First-principles data

crystal, symmetry, system, theory, vacuum work function [eV]
Sr3YZn4, P4/mmm, "(110) surface, 5.3 Å film", vdW-DF-C09, 1.61
(10-10)-oriented Al2PZr6 surface, "P-62m, #189", slab thickness = 13.0 Å, DFT (PBEsol), 3.81